Simulation summary

* As2SeS [P1]: DFT-HSE06 computed band-gap energy 1.3 eV